First-principles data

formula & symmetry & theory & result \\
\hline
orthorhombic Y$_3$Cu$_4$Zn$_4$ & Immm & r²SCAN & L* value 82; a* coordinate in CIELAB color space 5; colour coordinate b* 1; colour coordinate C* (CIELAB) 5 \\
orthorhombic Y$_2$Rh$_3$Ir$_2$B$_4$ & Fmmm & r²SCAN & C$_{44}$ 75.9 GPa; C$_{55}$ 108 GPa; C$_{66}$ 102 GPa \\